Computed values

cyclo[CH2CH2CH2CHCH]* on Ni/Si-terminated NiSi(111) by detailed balance with unit sticking on rev-vdW-DF2 (remark: this method missed its lab check on binding energies) → log10 of the desorption rate constant in s⁻¹ (200 °C) 0.5, log10 of the desorption rate constant in s⁻¹ (300 °C) 3.6, log10 of the desorption rate constant in s⁻¹ (400 °C) 5.7
AlCpI2 adsorbed on Al-terminated θ-CuAl2(001) by detailed balance with unit sticking on optB88-vdW//rev-vdW-DF2 (remark: the same calculation in rev-vdW-DF2 missed its lab check on binding energies; an adsorbate has partly split) → log10 of the desorption rate constant in s⁻¹ (200 °C) -6.5, log10 of the desorption rate constant in s⁻¹ (300 °C) -2.4, log10 of the desorption rate constant in s⁻¹ (400 °C) 0.4
SiHCl3(ads) on W(110) by detailed balance with unit sticking on optB88-vdW//rev-vdW-DF2 (remark: the same calculation in rev-vdW-DF2 missed its lab check on binding energies; some starts fell apart, so it may be short-lived) → log10 of the desorption rate constant in s⁻¹ (200 °C) 10.5, log10 of the desorption rate constant in s⁻¹ (300 °C) 11.4, log10 of the desorption rate constant in s⁻¹ (400 °C) 12.0
AlCl(ads) on Mo(110) by detailed balance with unit sticking on optB88-vdW//rev-vdW-DF2 (remark: the same calculation in rev-vdW-DF2 missed its lab check on binding energies; some starts fell apart, so it may be short-lived) → log10 of the desorption rate constant in s⁻¹ (200 °C) -12.0, log10 of the desorption rate constant in s⁻¹ (300 °C) -7.2, log10 of the desorption rate constant in s⁻¹ (400 °C) -3.9
CH3CN(ads) on Co(0001) by detailed balance with unit sticking on RPBE//rev-vdW-DF2 (remark: the same calculation in rev-vdW-DF2 missed its lab check on binding energies) → log10 of the desorption rate constant in s⁻¹ (200 °C) 9.9, log10 of the desorption rate constant in s⁻¹ (300 °C) 11.1, log10 of the desorption rate constant in s⁻¹ (400 °C) 11.9
Al(C2H5)2Cl on Al/Co-terminated CoAl(110) by detailed balance with unit sticking on rev-vdW-DF2 (remark: this method missed its lab check on binding energies) → log10 of the desorption rate constant in s⁻¹ (200 °C) -0.5, log10 of the desorption rate constant in s⁻¹ (300 °C) 2.7, log10 of the desorption rate constant in s⁻¹ (400 °C) 5.0
CH2CCHCCH on the Si-terminated PtSi(011) surface (axes b < a < c) by detailed balance with unit sticking on optB88-vdW//rev-vdW-DF2 (remark: the same calculation in rev-vdW-DF2 missed its lab check on binding energies) → log10 of the desorption rate constant in s⁻¹ (200 °C) -15.6, log10 of the desorption rate constant in s⁻¹ (300 °C) -9.7, log10 of the desorption rate constant in s⁻¹ (400 °C) -5.5
AlHI2 on Al/Ni-terminated NiAl(110) by detailed balance with unit sticking on optB88-vdW//rev-vdW-DF2 (remark: the same calculation in rev-vdW-DF2 missed its lab check on binding energies) → log10 of the desorption rate constant in s⁻¹ (200 °C) -4.4, log10 of the desorption rate constant in s⁻¹ (300 °C) -0.7, log10 of the desorption rate constant in s⁻¹ (400 °C) 1.9